DFT-r2SCAN predicts that Au5 Bi1 Ge1 (P4/mmm, #123) has an interband contribution to ε_2 at 0.5 eV of 73, an interband contribution to ε_2 at 0.75 eV of 49, an interband contribution to ε_2 at 1 eV of 42, an interband contribution to ε_2 at 1.25 eV of 42, an interband contribution to ε_2 at 1.5 eV of 33 and an interband contribution to ε_2 at 2 eV of 23.
r2SCAN+rVV10 gives EuBr2 (europium dibromide) (P-3m1, #164) a magnetic moment on the europium atom of 6.89 μ_B.